Crystal & Space group & Case & Functional & Remark & Result \\
\hline
tetragonal InAlBi2 intermetallic & I-42d & (110) facet & r2SCAN+rVV10 & - & surface energy 0.50 J m-2 \\
Tm2O2(CN2) & P-3m1 & - & r²SCAN & 4f moments left out & magnetization M 0.00 μ_B/atom \\
tetragonal Ga2GeSe & I-42d & - & r2SCAN+rVV10 & - & E_form -0.34 eV per atom \\
orthorhombic Zr6ON2 & Pnnm & - & r²SCAN & - & shear modulus G 93 GPa; Young's modulus 234 GPa \\
monoclinic LiCN5H2 & P2_1/c & - & DD-r2SCANH & - & bandgap difference (lowest direct − fundamental, DD-r2SCANH) 0.00 eV \\
hexagonal Sr4Pd5Zn3 intermetallic & P-6m2 & F_i & r²SCAN & - & binding energy Eb of one inserted F atom 4.48 eV; relaxation volume Ω_rel of an interstitial fluorine atom 8.6 Å3; net cell magnetic moment change ΔM for one added F atom 0.00 μ_B \\
rhombohedral As2Te2Se & R-3m & Ge_Se & the study of a defect (r2SCAN+rVV10, against HSE06's band edges) & - & E_f(defect) at EF = (EV + EC)/2 for the most favorable chemical potentials 1.45 eV \\
Cu2MgSnS4 & I-42m & - & r2SCAN+rVV10 & - & E_form -0.73 eV per atom \\
orthorhombic ZnGe2O5 & Cmcm & - & HSE & - & computed band-gap energy 3.47 eV \\
skutterudite cobalt triarsenide & Im-3 & Cu_i & the study of a defect (r2SCAN, against HSE06's band edges) & - & E_f(defect) at EF = (EV + EC)/2 for the most favorable chemical potentials 2.33 eV; energy to form the interstitial from its elemental reservoir at a mid-gap Fermi level 2.33 eV \\
tetragonal iron cobalt germanide FeCo14Ge (101) & P4/mmm & - & r²SCAN & - & surface energy 2.16 J m-2 \\
triclinic KMo2SbO8 & P-1 & - & r²SCAN & - & cell volume per atom 15.5 A^3/atom \\
cubic ScZrFe4 intermetallic & F-43m & - & r²SCAN & - & E_form -0.21 eV per atom \\
Sn2MoO6 & P42/mnm & - & r²SCAN & - & magnetization M 0.00 μ_B/atom \\
monoclinic ZnGeAsP & Cc & - & HSE & - & computed smallest direct gap 1.63 eV; computed Eg^SOC 1.57 eV; theoretical density 4.73 g cm⁻³; ΔE vs. competing phases 3 meV per atom \\
tetragonal Fe3GaAl2 intermetallic & P4/mmm & (110) facet & r²SCAN & - & adsorption energy of intact N2 (r²SCAN) -0.32 eV \\